[r2SCAN+SOC] half-Heusler ScPtSb (F-43m) (remark: The undoped crystal's own electrons and holes change the coefficient by 10 μV/K or more up to 10¹⁸ per cm³ at 600 K and up to 10¹⁹ at 900 K, and the second set's often at heavier doping and lower temperature too. Those values hang on the gap, and on giving electrons and holes the same relaxation time. HSE06 gives these bands a gap of 0.79 eV): undoped Seebeck coefficient with scattering by density of states (300 K) = 976 μV/K, undoped Seebeck coefficient with scattering by density of states (600 K) = 502 μV/K, undoped Seebeck coefficient with scattering by density of states (900 K) = 342 μV/K
[HSE06+SOC] LaOSe (Cmce): undoped Seebeck coefficient with scattering by density of states (900 K) = 587 μV/K